First-principles data

- substitutional Cl at one S site next to a vacant S site in the same S plane of freestanding single-layer 2H-MoS2: rev-vdW-DF2 (remark: a lower bound, as the guest's own compounds aren't counted; not checked against measurements) formation energy when neutral (Mo-rich, with Cl from Cl2 gas) 0.78 eV, formation energy when neutral (S-rich, with Cl from Cl2 gas) 3.45 eV
- free-standing 2H-WSe2 monolayer with Zr at the W site: HSE06 (remark: not checked against measurements) formation energy when neutral (from hcp Zr and bcc W) -0.98 eV
- Bi on S's site in free-standing monolayer 2H-WS2: r²SCAN+rVV10 (remark: a lower bound, as the guest's own compounds aren't counted; not checked against measurements) formation energy when neutral (W-rich, with Bi from solid Bi) 1.76 eV, formation energy when neutral (S-rich, with Bi from solid Bi) 3.04 eV